According to HSE06, CdZn3S4 [P-43m] has a lattice contribution to the thermal conductivity at 300 K, maximum over all directions (Boltzmann transport, HSE06) of 16.43 W/m-K.